DFT results

Task: estimate the RPBE//r²SCAN+rVV10 result for the etch step (*O)(*Si)(*SiF)SiF + HF(g) → (*O)(*Si)SiF2 + *SiHF (HF breaking the Si-Si dimer bond; O inserted in one of its back bonds) on fluorine-passivated Si(100)-2×1 surface with one fluorine atom on each dimer atom (1.18 nm² cell) (remark: r2SCAN+rVV10 missed its lab check on barriers).
Answer: E(TS) − E(adsorbed reactants) 1.49 eV